Computed values

| Compound | System | Method | Remark | net Q_Bader/A of the bottom Al3Sc [e/nm²] | Mo2N net Bader charge per unit interface area [e/nm²] | net Bader charge per area of the upper Al3Sc [e/nm²] |
|---|---|---|---|---|---|---|
| L12 Al3Sc(111) / 4 atomic planes of Mo2N (fcc metal with ordered N in half of its octahedral holes)(001) / L12 Al3Sc(111) junction | listed from the bottom up, matched at 3:5:3 surface cells, strained by up to 2.6%, close-packed rows parallel, the two leads twinned | r²SCAN | an idealized interface | 3.9 | -7.8 | 3.9 |